C$_4$H$_{12}$Ge in Pnma | CHGNet 0.3.0+D3(BJ) (machine-learned potential) | volume: 8.2 Å^3/atom